free-standing (010) slab of polar orthorhombic (Pca21) ZrO2 with 6 cation layers, polar axis c, 2×1 cell, bare, 1 Sr for Zr and 1 O vacancy per 54 Å² cell, dopants in the middle layers
functional: r²SCAN+rVV10
remark: not checked against measurements; includes a rearrangement of a face
solution energy (taking up rock-salt SrO and giving off monoclinic ZrO2): -0.214 eV per Sr
magnitude of the change on doping in the vacuum-level step: 1.19 eV